Computed values

[HSE06 ΔSCF on r2SCAN+rVV10 geometries] β-Si3N4 (0001) with surface densities of 6.0 nm⁻² for OH and 6.0 nm⁻² for NH, Cl atom (bonded to Ta; accepting 2 H bonds from O; one of 5 alike) of intact adsorbed TaCl5, areal coverage of 0.67 per square nanometer (remark: its lab check passed, but had no case like this; the surface is metastable, as it has a lower form; a bond of the surface opens): Cl 2p3/2 core ionization energy (relative to the vacuum level of the surface with no adsorbate, calibrated using one experimental peak) = 204.17 eV
[PBEsol ΔSCF on r2SCAN+rVV10 geometries] clean (10-10)-oriented AlN surface, Cl atom (bonded to Cl) of intact adsorbed Cl2, areal coverage of 1.08 per square nanometer (remark: its lab check passed, but had no case like this; at best metastable, as a reacted form is lower): Cl 2p3/2 core ionization energy (relative to the vacuum level of the surface with no adsorbate, calibrated using one experimental peak) = 202.39 eV
[r2SCAN ΔSCF on r2SCAN+rVV10 geometries] pristine W(110), Cl atom (bonded to 3 W of the surface) of the adsorbed product of the step AlCl3 → AlCl2* + Cl*, areal coverage of 0.88 per square nanometer (remark: its lab check passed, but had no case like this; the product may have lower forms): Cl 2p3/2 binding energy (referenced to the Fermi level, calibrated to one measured line) = 199.58 eV
[PBEsol ΔSCF on r2SCAN+rVV10 geometries] F/Si(111) (1 ML, one F on each top Si), Cl atom (bonded to Si of the surface) of reacted ZrCl4 (split into Cl3FZr (with F from the slab, on F) and Cl (on Si)), areal coverage of 0.87 per square nanometer (remark: its lab check passed, but had no case like this; an idealized termination; other products may be lower): Cl 2p3/2 core ionization energy (relative to the vacuum level of the surface with no adsorbate, calibrated using one experimental peak) = 205.32 eV